Calculations on Mg2Zn3S3Te2 [R3m] (+1% uniaxial strain along [1-100]) with PBEsol yield an energy relative to the unstrained structure of 0.482 meV/atom and a uniaxial stress σ (positive in tension) of 0.647 GPa.

With PET-MAD-S 1.6 (machine-learned potential), we obtain for Sc₂AlN₃ [I4/mmm] (uniaxially strained by +2.25% along [001], zero transverse strain) an energy relative to the unstrained structure of 5.894 meV/atom and a uniaxial stress σ (positive in tension) of 7.634 GPa.